Calculated properties

In experiments on Ag (Fm-3m), the mean surface energy is 1.14 J/m² (crystal-vapour). r2SCAN meta-GGA gives the (0001) facet of hcp Ag (space group P6_3/mmc) (9.6 Å film) (remark: doubtful: it includes the strain energy of another functional's geometry) a surface energy of 0.9 J/m2.